## bare NiAl(110) surface, surface Al atom (bonded to 6 Ni and 4 Al, and to Br of the adsorbate; 0.1 Å above the adsorbate-free surface's top heavy atom; one of 4 alike) beside intact adsorbed TiBr4, adsorbed at a surface density of 1.08 × 10¹⁴ per cm²
r²SCAN+rVV10 results
shortest Al-Ni bond distance: 2.47 Å
maximum bond distance r_max(Al–Ni): 2.61 Å
length of the shortest aluminum–aluminum bond: 2.88 Å
largest bonded Al–Al distance: 3.01 Å
Al(surface)-Br(adsorbate) bond distance: 2.62 Å